First-principles data

a single Cl atom inserted into amorphous TiSi (in one cell, at the most stable site, with nearby atoms Ti 2.35, Ti 2.39, Ti 2.49, Ti 2.53, Ti 2.67 Å away) was studied in r²SCAN (remark: a most stable site has a host atom moved to another place, and a lower one may have been missed; a learned potential made the glass), where its lowest of the three Cl vibrational frequencies with host atoms fixed equals 186 cm^-1, its partial-Hessian vibrational frequency (only the Cl atom displaced, middle of three modes) equals 239 cm^-1 and its highest of the three local vibrational mode (LVM) frequencies of Cl in the frozen host equals 332 cm^-1.